DFT results

According to r²SCAN, tetragonal La₂AuIn₇ (P4mm, tetragonal) has an interband ε2 (0.5 eV) of 88, an interband ε2 (0.75 eV) of 62, an interband ε2 (1 eV) of 51, an interband ε2 (1.25 eV) of 37, an interband ε2 (1.5 eV) of 32 and an interband ε2 (2 eV) of 27.

According to r²SCAN, tetragonal Sn₅As₄S (I4/mmm, tetragonal) has an interband ε2 (0.5 eV) of 111, an interband ε2 (0.75 eV) of 47, an interband ε2 (1 eV) of 19, an interband ε2 (1.25 eV) of 19, an interband ε2 (1.5 eV) of 20 and an interband ε2 (2 eV) of 43.

At the r²SCAN level, orthorhombic HfWB₂ (Amm2, orthorhombic) shows an interband ε2 (0.5 eV) of 35, an interband ε2 (0.75 eV) of 41, an interband ε2 (1 eV) of 42, an interband ε2 (1.25 eV) of 37, an interband ε2 (1.5 eV) of 32 and an interband ε2 (2 eV) of 23.

At the r²SCAN level, Ca2Pt4ZnAl3 (P-4m2) shows an interband ε2 (3 eV) of 7.6 and an interband ε2 (5 eV) of 6.1.

According to r²SCAN, orthorhombic Pd₅Bi₂ (Cccm, orthorhombic) has an interband ε2 (3 eV) of 12 and an interband ε2 (5 eV) of 6.5.

According to r²SCAN, monoclinic Y₃Mg₇Pt₄ (C2/m, monoclinic) has an interband ε2 (3 eV) of 7.4 and an interband ε2 (5 eV) of 4.7.

According to r²SCAN, monoclinic RhPdGe₂ (P2₁/m, monoclinic) has an interband ε2 (0.5 eV) of 29, an interband ε2 (0.75 eV) of 18, an interband ε2 (1 eV) of 21, an interband ε2 (1.25 eV) of 24, an interband ε2 (1.5 eV) of 24 and an interband ε2 (2 eV) of 20.

At the r²SCAN level, orthorhombic Ca₂Co₂SiC (Immm, orthorhombic) shows an interband ε2 (0.5 eV) of 35, an interband ε2 (0.75 eV) of 13, an interband ε2 (1 eV) of 22, an interband ε2 (1.25 eV) of 15, an interband ε2 (1.5 eV) of 13 and an interband ε2 (2 eV) of 10.

At the r²SCAN level, Y2ScCu3Ga4 (P-4m2) shows an interband ε2 (3 eV) of 10 and an interband ε2 (5 eV) of 8.0.

At the r²SCAN level, EuPt2 (Fd-3m) shows an interband ε2 (0.5 eV) of 56, an interband ε2 (0.75 eV) of 47, an interband ε2 (1 eV) of 31, an interband ε2 (1.25 eV) of 21, an interband ε2 (1.5 eV) of 23 and an interband ε2 (2 eV) of 25.

At the r²SCAN level, tetragonal Ta₅RuPt₄ (P4/mmm, tetragonal) shows an interband ε2 (3 eV) of 14 and an interband ε2 (5 eV) of 12.

At the r²SCAN level, rhombohedral LaPd₂Sb (R-3m, rhombohedral) shows an interband ε2 (0.5 eV) of 8.7, an interband ε2 (0.75 eV) of 25, an interband ε2 (1 eV) of 33, an interband ε2 (1.25 eV) of 20, an interband ε2 (1.5 eV) of 19 and an interband ε2 (2 eV) of 7.7.